DFT results

barium platinum antimonide BaPtSb (P6̄m2, no. 187) | r2SCAN meta-GGA | total magnetic moment per atom 0.00 Bohr magnetons per atom
ScCo2Al (Fm-3m) | r2SCAN meta-GGA | calculated E_g 0.00 eV
lutetium tungsten oxide Lu₂WO₆ (P4₂/mnm, no. 136) | r2SCAN meta-GGA | total magnetic moment per atom 0.00 Bohr magnetons per atom
ordered Ga₀.₂Al₀.₈P (Cmc2₁, no. 36) | r2SCAN meta-GGA | density 2.69 g/cm³ | E_hull (compound itself excluded from the hull) 8 meV atom⁻¹ | E_coh 4.11 eV/atom